Simulation summary

According to HSE06, tetragonal VTe (P4/nmm, No. 129) has a calculated least direct gap of 0.75 eV. According to r2SCAN+rVV10, Zn3HfS5 (P3m1) has an energy of formation of -1.16 eV per atom. At the r2SCAN level, orthorhombic Sr3CoNbN4 (P212121, No. 19) (remark: the magnetic order is undecided) shows a largest atomic moment of 1.60 μB, a magnetisation of 0.15 T and a lead of parallel spins over the best other order of 0.0 meV per magnetic atom. According to r2SCAN, monoclinic Ni3Mo8N12 (C2/m, No. 12) has a volume of 10.0 Å³ per atom. According to r2SCAN+rVV10, monoclinic ZnGaPO (P21/c, No. 14) has an energy of formation of -1.03 eV per atom. At the DD-r2SCANH with spin-orbit coupling level, Mg2NbN3 (R3c) shows an excess of the least direct gap over the band gap by DD-r2SCANH of 0.17 eV. According to r2SCAN+rVV10, Co2Te3 (R-3) has a largest atomic moment of 1.83 μB, a magnetisation of 0.00 T, a size of the spin polarisation at Fermi level of 0.00 % and a lead of parallel spins over the best other order of -5 meV per magnetic atom. According to r2SCAN, YNiHfN3 (C2/m) has a density of 8.86 g/cm³, an energy above competing phases of 35 meV/atom, a cohesive energy of 6.28 eV/atom and a states at Fermi level of 0.08 per eV per atom. At the r2SCAN+rVV10 level, triclinic AgSbTe(010) surface (P-1, No. 2) shows an ionization potential of 4.89 eV. According to r2SCAN+U, orthorhombic MnVO4 (Imma, No. 74) has an energy of formation of -2.20 eV per atom. According to r2SCAN, WC-type RuB has a shear modulus of 193 GPa and a Young's modulus of 483 GPa. At the r2SCAN+U+rVV10 level, triclinic CuCoO(AsO4) (P-1, No. 2) shows an energy of formation of -1.15 eV per atom.